According to LAK on r2SCAN geometries, a Zn atom (bonded to 4 O; 3.55 Å from the defect) at interstitial H (charge +1; as a hydroxyl; nearest metals Zn at 2.4 Å, Zn at 2.4 Å, Zn at 2.4 Å, Zn at 2.5 Å and Zn at 2.5 Å) in amorphous In-Zn oxide (In:Zn = 1:5) (remark: such values missed their lab check; a learned potential made the glass; the sign means little, as η is near 1) has a quadrupole coupling C_Q of ⁶⁷Zn of -14.9 MHz. According to LAK on r2SCAN geometries, a Zn atom (bonded to 4 O; 3.99 Å from the defect) at interstitial H (charge +1; as a hydroxyl; nearest metals Ga at 2.4 Å, In at 2.7 Å, Ga at 2.8 Å, In at 2.8 Å and In at 2.8 Å) in amorphous In-Ga-Zn oxide (In:Ga:Zn = 4:2:3) (remark: such values missed their lab check; a learned potential made the glass) has a quadrupole coupling C_Q of ⁶⁷Zn of -29.6 MHz. At the HSE06 on r2SCAN geometries level, a Zn atom (neighbours O at 1.89, 1.91 and 1.92 Å; nearest metal Zn at 2.85 Å; 2.32 Å from the defect) at an O vacancy (charge +2; the missing O was bonded to 1 In, 1 Ga and 1 Zn; nearest metals In at 2.2 Å, Zn at 2.3 Å, Ga at 2.8 Å, Zn at 3.1 Å and Zn at 3.4 Å) in non-crystalline In–Ga–Zn oxide with [In]:[Ga]:[Zn] = 1:1:4 (remark: such values missed their lab check; a learned potential made the glass) shows a quadrupole coupling C_Q of ⁶⁷Zn of 52.3 MHz and a field-gradient asymmetry η of 0.15. At the HSE06 on r2SCAN geometries level, a Zn atom (bonded to 5 O at 1.95 to 2.42 Å) in amorphous InGaZnO4 (defect-free, quenched sample 8) (remark: such values missed their lab check; a learned potential made the glass) shows a quadrupole coupling C_Q of ⁶⁷Zn of 31.1 MHz. At the HSE06 on r2SCAN geometries level, a Zn atom (bonded to 4 O; 2.64 Å from the defect) at an O vacancy (charge 0; the missing O was bonded to 2 In and 2 Zn; nearest metals In at 1.4 Å, Zn at 2.2 Å, Zn at 2.6 Å, Zn at 2.6 Å and In at 2.7 Å) in non-crystalline In–Ga–Zn oxide with [In]:[Ga]:[Zn] = 5:1:6 (remark: such values missed their lab check; a learned potential made the glass) shows a quadrupole coupling C_Q of ⁶⁷Zn of 20.2 MHz. According to LAK on r2SCAN geometries, a Zn atom (bonded to 5 O at 1.92 to 2.33 Å) in non-crystalline In–Ga–Zn oxide with [In]:[Ga]:[Zn] = 1:1:2 (quenched, defect-free, sample ID 4) (remark: such values missed their lab check; a learned potential made the glass; the sign means little, as η is near 1) has a quadrupole coupling C_Q of ⁶⁷Zn of 26.8 MHz. According to DFT-r2SCAN, a Zn atom (bonded to 4 O; 3.22 Å from the defect) at an O vacancy (charge 0; the missing O was bonded to 1 In and 3 Zn; nearest metals Zn at 1.7 Å, In at 1.9 Å, Zn at 2.1 Å, Zn at 2.4 Å and Zn at 3.2 Å) in amorphous indium-zinc oxide (1:3 In:Zn) (remark: such values missed their lab check; a learned potential made the glass; it may ionize in a larger cell) has a quadrupole coupling C_Q of ⁶⁷Zn of -20.9 MHz and a field-gradient asymmetry η of 0.88. At the DFT-r2SCAN level, a Zn atom (bonded to 3 O and 1 H; to 4 O without the defect; 2.20 Å from the defect) at an O vacancy holding two H (charge 0; as two H on metals; the missing O was bonded to 1 In, 1 Ga and 2 Zn; nearest metals Ga at 1.8 Å, Zn at 1.8 Å, Zn at 2.5 Å, In at 2.9 Å and Zn at 3.5 Å) in non-crystalline In–Ga–Zn oxide with [In]:[Ga]:[Zn] = 1:3:6 (remark: such values missed their lab check; a learned potential made the glass; includes a lasting rearrangement of the glass) shows a quadrupole coupling C_Q of ⁶⁷Zn of 44.9 MHz and a field-gradient asymmetry η of 0.33.